Simulation summary

compound; functional; result
CH3CH2CH2 adsorbed on the Ni/Si termination of NiSi(111); rev-vdW-DF2; "shortest bond from adsorbate C to surface Si 1.91 Å; C-C bond length within the adsorbate 1.53 Å"
CH3CHCH2(ads) on Si-terminated TiSi2(111), C54 phase; rev-vdW-DF2; "shortest bond from adsorbate C to surface Si 1.96 Å; shortest bond from adsorbate C to surface Ti 2.55 Å; longest C-H bond length within the adsorbate 1.12 Å; C-C bond length within the adsorbate 1.53 Å"